Simulation summary

the study of adsorption in HSE06+D4 (starting from r2SCAN's structures) gives a (110)-oriented surface of B2Ru [Pmmn, #59] (slab: large) an energy of adsorption of H2O from the D4-corrected HSE06 hybrid functional of -0.76 eV, an energy of adsorption of NH3 from the D4-corrected HSE06 hybrid functional of -1.57 eV and an E_ads(H2O) − E_ads(NH3) (HSE06+D4) of 0.81 eV.
the study of adsorption in HSE06+D4 (starting from r2SCAN's structures) gives a (110)-oriented surface of pyrochlore Gd2Hf2O7 an energy of adsorption of H2O from the D4-corrected HSE06 hybrid functional of -1.04 eV.
the study of adsorption in HSE06+D4 (starting from r2SCAN+rVV10's structures) gives the (001) surface of NdBiO2Cl2 [P4/nmm] (slab: large) an energy of adsorption of H2O from the D4-corrected HSE06 hybrid functional of -0.43 eV.
the study of adsorption in HSE06+D4 (starting from r2SCAN's structures) predicts that a (0001)-oriented surface of MgNi4O8 [R-3m, #166] (slab: large) has an energy of adsorption of H2O from the D4-corrected HSE06 hybrid functional of -1.71 eV.
the study of adsorption in HSE06+D4 (starting from r2SCAN's structures) predicts that the (0001) surface of ilmenite-type CuVO3 [R-3] (slab: large) has an energy of adsorption of H2O from the D4-corrected HSE06 hybrid functional of -0.68 eV, an energy of adsorption of NH3 from the D4-corrected HSE06 hybrid functional of -1.10 eV and an E_ads(H2O) − E_ads(NH3) (HSE06+D4) of 0.42 eV.
the study of adsorption in HSE06+D4 (starting from r2SCAN+rVV10's structures) gives a (110)-oriented surface of chalcopyrite As2MgSi [I-42d, #122] an energy of adsorption of H2O from the D4-corrected HSE06 hybrid functional of -1.41 eV.
the study of adsorption in HSE06+D4 (starting from r2SCAN's structures) predicts that a (100)-oriented surface of rock-salt NiO (slab: large) has an energy of adsorption of H2O from the D4-corrected HSE06 hybrid functional of -0.61 eV, an energy of adsorption of NH3 from the D4-corrected HSE06 hybrid functional of -0.80 eV and an E_ads(H2O) − E_ads(NH3) (HSE06+D4) of 0.19 eV.
the study of adsorption in HSE06+D4 (starting from r2SCAN+rVV10's structures) predicts that a (001)-oriented surface of PbFCl-type ClNdO (slab: large) has an energy of adsorption of H2O from the D4-corrected HSE06 hybrid functional of -0.79 eV.
the study of adsorption in HSE06+D4 (starting from r2SCAN's structures) gives a (100)-oriented surface of Fe2Ge3O8 [C2/m, #12] an energy of adsorption of H2O from the D4-corrected HSE06 hybrid functional of -0.84 eV, an energy of adsorption of NH3 from the D4-corrected HSE06 hybrid functional of -1.10 eV and an E_ads(H2O) − E_ads(NH3) (HSE06+D4) of 0.26 eV.
the study of adsorption in HSE06+D4 (starting from r2SCAN's structures) gives a (100)-oriented surface of P2Ru4Zn [Pnma, #62] (slab: large) an energy of adsorption of H2O from the D4-corrected HSE06 hybrid functional of -0.23 eV, an energy of adsorption of NH3 from the D4-corrected HSE06 hybrid functional of -1.29 eV and an E_ads(H2O) − E_ads(NH3) (HSE06+D4) of 1.059 eV.
the study of adsorption in HSE06+D4 (starting from r2SCAN's structures) predicts that a (010)-oriented surface of NaNdO8S2 [P-1, #2] has an energy of adsorption of H2O from the D4-corrected HSE06 hybrid functional of -1.05 eV, an energy of adsorption of NH3 from the D4-corrected HSE06 hybrid functional of -1.17 eV and an E_ads(H2O) − E_ads(NH3) (HSE06+D4) of 0.11 eV.
the study of adsorption in HSE06+D4 (starting from r2SCAN's structures) predicts that a (10-14)-oriented surface of CaO2V [R-3m, #166] has an energy of adsorption of H2O from the D4-corrected HSE06 hybrid functional of -0.79 eV, an energy of adsorption of NH3 from the D4-corrected HSE06 hybrid functional of -0.74 eV and an E_ads(H2O) − E_ads(NH3) (HSE06+D4) of -0.06 eV.
the study of adsorption in HSE06+D4 (starting from r2SCAN's structures) gives a (10-14)-oriented surface of B2FeO6Tl [R-3, #148] an energy of adsorption of H2O from the D4-corrected HSE06 hybrid functional of -1.06 eV, an energy of adsorption of NH3 from the D4-corrected HSE06 hybrid functional of -1.34 eV and an E_ads(H2O) − E_ads(NH3) (HSE06+D4) of 0.28 eV.